At the ωB97X-D3(BJ) level, the transition state of the gas-phase oxidative addition IrH(PF3)3 + HCl → IrH2Cl(PF3)3 (singlet path) shows a length of the Cl-H bond being cleaved of 1.51 angstrom, a Cl–H Mayer BO (bond being broken) of 0.54, a length of the forming Ir–Cl bond of 2.55 angstrom, a Mayer bond order (MBO) of the Ir–Cl bond being formed of 0.41, a length of the forming Ir–H bond of 1.77 angstrom and a Mayer bond order (MBO) of the Ir–H bond being formed of 0.35.